Simulation summary

| Crystal | Space group | Case | Method | Median free path (heat carriers) [nm] | Median speed (heat carriers) [km/s] | Median lifetime (heat carriers) [ps] |
|---|---|---|---|---|---|---|
| tetragonal Na₆CeO₅ | I4mm, tetragonal | at T = 300 K | r2SCAN | 13 | 2.9 | 3.7 |
| BaCu2V2O8 | I-42d | at 300 K | r2SCAN | 19 | 2.2 | 9.7 |
| Mg2TeSe | P3m1 | at 300 K | r²SCAN+rVV10 | 76 | 1.9 | 40 |
| cubic Mn₂Al₃ | P4₁32, cubic | at T = 600 K | r2SCAN | 11 | 3.4 | 2.6 |
| Gd6IrO12 | R-3 | at 600 K | r2SCAN | 24 | 2.7 | 7.4 |
| CaZnP | C2/m | at 300 K | r2SCAN | 33 | 2.8 | 11 |
| monoclinic Mg(VO)₂(PO₄)₂ | P2₁/c, monoclinic | at T = 300 K | r²SCAN+U | 33 | 3.8 | 8.3 |
| Ba2Y2O5 | C2/m | at 300 K | r2SCAN | 40 | 2.8 | 13 |